{"compound": "NaLi3H12Si8O24", "space_group": "P1", "method": "DFT-r2SCAN", "mass per unit volume [g/cm^3]": 2.263, "mean NN distance [angstrom]": 1.385, "length of lattice vector a [angstrom]": 6.993, "b-axis length [angstrom]": 8.424, "unit-cell edge length c [angstrom]": 9.726, "avg. distance from Na to its 5 NNs [angstrom]": 2.350}
{"compound": "CoNiPt2Se8", "space_group": "P1", "method": "r2SCAN+rVV10", "mass per unit volume [g/cm^3]": 8.156, "mean NN distance [angstrom]": 2.406, "length of lattice vector a [angstrom]": 8.052, "b-axis length [angstrom]": 8.112, "unit-cell edge length c [angstrom]": 8.851, "avg. distance from Co to its 6 NNs [angstrom]": 2.377}
{"compound": "ZrFeNi2Pd2", "space_group": "Imm2", "method": "DFT-r2SCAN", "mass per unit volume [g/cm^3]": 9.118, "mean NN distance [angstrom]": 2.544, "length of lattice vector a [angstrom]": 4.830, "b-axis length [angstrom]": 5.209, "unit-cell edge length c [angstrom]": 6.909, "avg. distance from Ni to its 6 NNs [angstrom]": 2.457}
{"compound": "In5Ga3P4As4", "space_group": "Cm", "method": "DFT-HSE06", "mass per unit volume [g/cm^3]": 5.012, "mean NN distance [angstrom]": 2.473, "length of lattice vector a [angstrom]": 13.59, "b-axis length [angstrom]": 8.217, "unit-cell edge length c [angstrom]": 9.870, "β (conventional cell) [°]": 133.5}
{"compound": "Pb4Sn4Se2TeS5", "space_group": "Immm", "method": "DFT-r2SCAN", "mass per unit volume [g/cm^3]": 6.642, "mean NN distance [angstrom]": 2.983, "length of lattice vector a [angstrom]": 8.503, "b-axis length [angstrom]": 8.509, "unit-cell edge length c [angstrom]": 12.09, "avg. distance from Te to its 6 NNs [angstrom]": 3.075}
{"compound": "Mg2Sc4SnSi3", "space_group": "Amm2", "method": "DFT-r2SCAN", "mass per unit volume [g/cm^3]": 3.617, "mean NN distance [angstrom]": 2.646, "length of lattice vector a [angstrom]": 3.989, "b-axis length [angstrom]": 9.901, "unit-cell edge length c [angstrom]": 10.03, "avg. distance from Sn to its 9 NNs [angstrom]": 2.899}
{"compound": "Pb2Sb2O4ICl", "space_group": "Amm2", "method": "DFT-HSE06", "mass per unit volume [g/cm^3]": 6.947, "mean NN distance [angstrom]": 2.416, "length of lattice vector a [angstrom]": 5.480, "b-axis length [angstrom]": 5.739, "unit-cell edge length c [angstrom]": 13.44, "avg. distance from I to its 20 NNs [angstrom]": 3.781}
{"compound": "Cs2K2SnGeF12", "space_group": "C2", "method": "DFT-r2SCAN", "mass per unit volume [g/cm^3]": 3.234, "mean NN distance [angstrom]": 2.097, "length of lattice vector a [angstrom]": 13.04, "b-axis length [angstrom]": 10.90, "unit-cell edge length c [angstrom]": 6.292, "β (conventional cell) [°]": 118.8}
{"compound": "TiV4Mo", "space_group": "Cmmm", "method": "DFT-r2SCAN", "mass per unit volume [g/cm^3]": 6.780, "mean NN distance [angstrom]": 2.558, "length of lattice vector a [angstrom]": 4.289, "b-axis length [angstrom]": 12.98, "unit-cell edge length c [angstrom]": 3.057, "avg. distance from V to its 8 NNs [angstrom]": 2.629}
{"compound": "CaV2B6", "space_group": "Immm", "method": "DFT-r2SCAN", "mass per unit volume [g/cm^3]": 3.954, "mean NN distance [angstrom]": 1.988, "length of lattice vector a [angstrom]": 3.088, "b-axis length [angstrom]": 6.794, "unit-cell edge length c [angstrom]": 8.280, "avg. distance from V to its 10 NNs [angstrom]": 2.216}
{"compound": "LaUAs2", "space_group": "P4/mmm", "method": "DFT-PBEsol", "mass per unit volume [g/cm^3]": 8.559, "mean NN distance [angstrom]": 2.942, "avg. distance from U to its 6 NNs [angstrom]": 2.945, "avg. distance from La to its 6 NNs [angstrom]": 2.945}
{"compound": "Ti2NbGe", "space_group": "P21/m", "method": "DFT-r2SCAN", "mass per unit volume [g/cm^3]": 6.645, "mean NN distance [angstrom]": 2.708, "length of lattice vector a [angstrom]": 5.541, "b-axis length [angstrom]": 4.612, "unit-cell edge length c [angstrom]": 5.562, "β (conventional cell) [°]": 113.3}
{"compound": "GeAs5", "space_group": "C2/m", "method": "DFT-PBEsol", "mass per unit volume [g/cm^3]": 6.398, "mean NN distance [angstrom]": 2.668, "length of lattice vector a [angstrom]": 11.38, "b-axis length [angstrom]": 3.788, "unit-cell edge length c [angstrom]": 6.585, "β (conventional cell) [°]": 125.1}
{"compound": "La4PoTe3", "space_group": "Pm-3m", "method": "DFT-r2SCAN", "mass per unit volume [g/cm^3]": 6.834, "mean NN distance [angstrom]": 3.266, "length of lattice vector a [angstrom]": 6.533, "avg. distance from Po to its 6 NNs [angstrom]": 3.266, "avg. distance from Te to its 6 NNs [angstrom]": 3.266}
{"compound": "D024 ZrPd3", "space_group": "P63/mmc", "method": "DFT-r2SCAN", "mass per unit volume [g/cm^3]": 10.65, "mean NN distance [angstrom]": 2.803, "length of lattice vector a [angstrom]": 5.642, "unit-cell edge length c [angstrom]": 9.282, "avg. distance from Zr to its 12 NNs [angstrom]": 2.832, "measured": "a = 5.61 Å (hP16)"}
{"compound": "HfTiZr8In2", "space_group": "C2/m", "method": "DFT-r2SCAN", "mass per unit volume [g/cm^3]": 7.381, "mean NN distance [angstrom]": 3.108, "length of lattice vector a [angstrom]": 8.871, "b-axis length [angstrom]": 8.801, "unit-cell edge length c [angstrom]": 7.183, "β (conventional cell) [°]": 108.0}
{"compound": "Co2NiAu6Ga6", "space_group": "R3", "method": "DFT-r2SCAN", "mass per unit volume [g/cm^3]": 11.89, "mean NN distance [angstrom]": 2.467, "length of lattice vector a [angstrom]": 7.356, "unit-cell edge length c [angstrom]": 15.88, "avg. distance from Co to its 8 NNs [angstrom]": 2.548, "avg. distance from Ni to its 8 NNs [angstrom]": 2.613}
{"compound": "AgPd5Al", "space_group": "P1", "method": "DFT-r2SCAN", "mass per unit volume [g/cm^3]": 10.52, "mean NN distance [angstrom]": 2.701, "length of lattice vector a [angstrom]": 4.752, "b-axis length [angstrom]": 4.791, "unit-cell edge length c [angstrom]": 4.843, "avg. distance from Ag to its 12 NNs [angstrom]": 2.785}
{"compound": "Hf3ZrNi2Ge2Si2", "space_group": "Cm", "method": "DFT-r2SCAN", "mass per unit volume [g/cm^3]": 9.847, "mean NN distance [angstrom]": 2.472, "length of lattice vector a [angstrom]": 9.747, "b-axis length [angstrom]": 3.885, "unit-cell edge length c [angstrom]": 9.539, "β (conventional cell) [°]": 118.0}
{"compound": "CsRbLi2SiO4", "space_group": "P-1", "method": "DFT-r2SCAN", "mass per unit volume [g/cm^3]": 4.021, "mean NN distance [angstrom]": 1.991, "length of lattice vector a [angstrom]": 5.527, "b-axis length [angstrom]": 5.737, "unit-cell edge length c [angstrom]": 8.811, "avg. distance from Rb to its 5 NNs [angstrom]": 2.925}
{"compound": "BaCa3Zn2N2Sb2", "space_group": "Pm", "method": "DFT-HSE06", "mass per unit volume [g/cm^3]": 4.599, "mean NN distance [angstrom]": 2.282, "length of lattice vector a [angstrom]": 7.076, "b-axis length [angstrom]": 4.117, "unit-cell edge length c [angstrom]": 8.598, "β (conventional cell) [°]": 107.9}
{"compound": "Ta4Nb2Al7", "space_group": "R3m", "method": "DFT-r2SCAN", "mass per unit volume [g/cm^3]": 8.693, "mean NN distance [angstrom]": 2.633, "length of lattice vector a [angstrom]": 5.130, "unit-cell edge length c [angstrom]": 27.62, "avg. distance from Ta to its 8 NNs [angstrom]": 2.862, "avg. distance from Nb to its 8 NNs [angstrom]": 2.943}
{"compound": "SnPt2STe4Se", "space_group": "Cm", "method": "r2SCAN+D3(BJ)", "mass per unit volume [g/cm^3]": 8.101, "mean NN distance [angstrom]": 2.594, "length of lattice vector a [angstrom]": 20.34, "b-axis length [angstrom]": 3.944, "unit-cell edge length c [angstrom]": 5.777, "β (conventional cell) [°]": 90.65}
{"compound": "CoMg3In", "space_group": "P4/mmm", "method": "DFT-r2SCAN", "mass per unit volume [g/cm^3]": 3.698, "mean NN distance [angstrom]": 2.593, "length of lattice vector a [angstrom]": 4.773, "unit-cell edge length c [angstrom]": 4.862, "avg. distance from In to its 2 NNs [angstrom]": 2.431, "avg. distance from Mg to its 2 NNs [angstrom]": 2.716}